crystal & symmetry & functional & result \\
\hline
Ca4ZnFe3Si8O24 & P2 & r2SCAN+U & mean Bader atomic volume of calcium 11.7 Å^3; mean Bader atomic volume of zinc 8.6 Å^3; mean Bader atomic volume of iron 9.2 Å^3; mean Bader atomic volume of silicon 2.8 Å^3; mean Bader atomic volume of oxygen 14.4 Å^3 \\
monoclinic C12H12N6O8 & P2_1/c & r2SCAN+rVV10 & mean Bader atomic volume of carbon 7.1 Å^3; mean Bader atomic volume of hydrogen 4.4 Å^3; mean Bader atomic volume of oxygen 17.1 Å^3; mean Bader atomic volume of nitrogen 12.2 Å^3 \\